First-principles data

Task: estimate the r2SCAN+rVV10 result for tetragonal LuPO4(110) on top of wurtz-stannite Cu2MgSiS4(110).
Answer: work of separation W_sep 0.892 J/m², minimum atom–atom distance between film and substrate 1.97 Å and interfacial dipole -0.325 eV

Q: What does DFT-r2SCAN give for Al2Si2O7 (C2/c)?
A: The net magnetization is 0.00 Bohr magnetons per atom.

Q: What does DFT-r2SCAN give for monoclinic Fe1 Sc2 Si2 (C2/m, #12)?
A: The E_form is -0.72 eV per atom.

Task: estimate the r2SCAN+rVV10 result for cubic antiperovskite Ca3PN(110) on top of cubic SrTiO3(100), lattice match 2.
Answer: work of separation W_sep 2.86 J/m², minimum atom–atom distance between film and substrate 1.82 Å and interfacial dipole -2.28 eV

Task: estimate the r2SCAN+rVV10 with HSE06 band edges result for P-3m1 ZrS2(0001) on I4/mmm OsAl2(001).
Answer: valence band lineup (ZrS2 measured from OsAl2) -0.860 eV and conduction band lineup (ZrS2 measured from OsAl2) -0.223 eV

Q: What does r2SCAN+rVV10 give for marcasite-type CuSe2(010) on top of hexagonal LiPd(10-11)?
A: The work of separation W_sep is 2.60 J/m², the minimum atom–atom distance between film and substrate is 2.38 Å and the contact potential is 1.48 eV.

Q: What does r2SCAN+rVV10 give for tetragonal Cr5B3(112) on top of B2 TbMg(100), lattice match 3?
A: The work of separation W_sep is 3.65 J/m², the minimum atom–atom distance between film and substrate is 2.44 Å and the contact potential is 1.03 eV.

Q: What does r2SCAN+rVV10 with HSE06 band edges give for I4/mmm Rb2CaH4(001) on I4/mmm Ba2SnO4(001)?
A: The valence band lineup (Rb2CaH4 measured from Ba2SnO4) is 0.411 eV and the conduction band lineup (Rb2CaH4 measured from Ba2SnO4) is 0.416 eV.

Q: What does r2SCAN+rVV10 give for hexagonal Zr3Al3C5(0001) on top of fcc Au(110), lattice match 3?
A: The work of separation W_sep is 2.85 J/m², the minimum atom–atom distance between film and substrate is 2.50 Å and the contact potential is -2.19 eV.

Task: estimate the r2SCAN+rVV10 with HSE06 band edges result for V(110) on Sr-ended SrHfO3(010) (orthorhombic perovskite structure).
Answer: electron Schottky barrier 1.29 eV

Q: What does r2SCAN+rVV10 give for h-YInO3(11-20) on top of orthorhombic Sr3P4(110)?
A: The work of separation W_sep is 0.972 J/m², the minimum atom–atom distance between film and substrate is 1.70 Å and the interfacial dipole is 0.974 eV.

Q: What does r2SCAN+rVV10 with HSE06 band edges give for tetragonal AlInP2(100) [zincblende (110)] with a ferroelectric orthorhombic ZrO2(110) overlayer?
A: The valence band lineup (ZrO2 measured from AlInP2) is -3.03 eV and the conduction band lineup (ZrO2 measured from AlInP2) is 0.284 eV.